{"formula": "CuGeP2", "sg": "I-42d", "xc": "PET-OMat-S (machine-learned potential)", "bulk modulus B [GPa]": 82}